Computed values

DFT (LDA) run on PbSn₃S₄ (Pm-3m, #221) (remark: doubtful: the cell and its end members may not have kept one structure) finished: mixing enthalpy with respect to Fm-3m PbS and Fm-3m SnS = 5.880 meV/atom